Calculated properties

* trigonal Al<sub>3</sub>In<sub>3</sub>N<sub>4</sub>P<sub>2</sub> (P3m1, trigonal): PBE enthalpy of formation -0.24 eV/atom
* 1T-HfS<sub>2</sub> (P-3m1, trigonal), isolated sheet, layer count 1: MS2 (remark: doubtful: it includes the strain energy of another functional's geometry) enthalpy of formation -1.67 eV/atom
* monoclinic InAg (Pm, monoclinic): r2SCAN enthalpy of formation -0.01 eV/atom
* tetragonal Ni<sub>2</sub>CeB<sub>2</sub>C (I4/mmm, tetragonal): rev-vdW-DF2 (remark: doubtful: it includes the strain energy of another functional's geometry) enthalpy of formation -0.51 eV/atom
* orthorhombic Rb<sub>2</sub>S<sub>3</sub> (Cmc2<sub>1</sub>, orthorhombic): PBE+D3(BJ) (remark: doubtful: it includes the strain energy of another functional's geometry) enthalpy of formation -1.08 eV/atom
* monoclinic Cu<sub>3</sub>In<sub>2</sub>ScO<sub>6</sub> (C2/m, monoclinic): PBEsol enthalpy of formation -1.55 eV/atom
* cubic Al<sub>4</sub>YLa<sub>3</sub>O<sub>12</sub> (Im-3m, cubic): MACE-MPA-0+D3(BJ) (machine-learned potential) enthalpy of formation -3.55 eV/atom
* LaBiPb2 (P4/mmm): PBEsol enthalpy of formation -0.53 eV/atom
* Ga6AsP2Sb3 (P31m): PBE enthalpy of formation -0.21 eV/atom
* 4H-NbSe2 (P-6m2): rev-vdW-DF2 (remark: doubtful: it includes the strain energy of another functional's geometry) enthalpy of formation -0.85 eV/atom
* triclinic TaLi<sub>4</sub>KO<sub>5</sub> (P-1, triclinic): MS2 (remark: doubtful: it includes the strain energy of another functional's geometry) enthalpy of formation -2.41 eV/atom
* orthorhombic Ga<sub>4</sub>Mo<sub>3</sub>Ti<sub>3</sub> (Amm2, orthorhombic): PBEsol enthalpy of formation -0.32 eV/atom
* monoclinic Nb<sub>2</sub>ScYO<sub>8</sub> (P2, monoclinic): WC (remark: doubtful: it includes the strain energy of another functional's geometry) enthalpy of formation -3.21 eV/atom
* tetragonal Al<sub>2</sub>NiRu (P4/mmm, tetragonal): LDA (remark: doubtful: it includes the strain energy of another functional's geometry) enthalpy of formation -0.69 eV/atom
* InW3 (Fm-3m): PET-OMat-S (machine-learned potential) enthalpy of formation 0.60 eV/atom
* monoclinic Al<sub>2</sub>In<sub>3</sub>ScN<sub>6</sub> (Cm, monoclinic): r2SCAN enthalpy of formation -0.86 eV/atom
* Mg2Cd2HgTe5 (C2): r²SCAN+D3(BJ)-ATM enthalpy of formation -0.66 eV/atom
* rhombohedral Li<sub>3</sub>SbSe<sub>3</sub> (R-3, rhombohedral): WC (remark: doubtful: it includes the strain energy of another functional's geometry) enthalpy of formation -0.85 eV/atom
* α′-InAg<sub>3</sub> (Pm-3m, cubic): r²SCAN+SOC (remark: doubtful: it includes the strain energy of another functional's geometry) enthalpy of formation -0.03 eV/atom
* orthorhombic AlCu<sub>2</sub>Ti<sub>3</sub> (Pmmn, orthorhombic): PBE (remark: doubtful: it includes the strain energy of another functional's geometry) enthalpy of formation -0.17 eV/atom
* rhombohedral ZnSiSb<sub>2</sub> (R3m, rhombohedral): r²SCAN+SOC (remark: doubtful: it includes the strain energy of another functional's geometry) enthalpy of formation 0.06 eV/atom
* orthorhombic SnPb<sub>2</sub>Se<sub>2</sub>Te (Imm2, orthorhombic): vdW-DF-cx (remark: doubtful: it includes the strain energy of another functional's geometry) enthalpy of formation -0.46 eV/atom
* Zn2Cd3S3Se2 (Cm): PBE enthalpy of formation -0.68 eV/atom
* In4AsPO10 (P1): MACE-MPA-0 (machine-learned potential) enthalpy of formation -1.78 eV/atom